First-principles data

1. monoclinic O₅PbSiSr (space group C2/c, no. 15): DFT-HSE06 theoretical Eg^dir 3.32 eV
2. monoclinic NaO₆TaW (space group Cc, no. 9): DFT-HSE06 theoretical Eg^dir 3.76 eV, theoretical band gap with SOC 3.58 eV, crystal density 6.38 g/cm^3, energy above the lowest-energy combination of other phases 22 meV atom⁻¹